Simulation summary

Task: estimate the HSE06 result for YbMnP2O8 (space group P-1, triclinic).
Answer: calculated band gap Eg 3.4 eV

Task: estimate the HSE06 result for CsKTl2Cl8 (space group I-4).
Answer: calculated band gap Eg 3.8 eV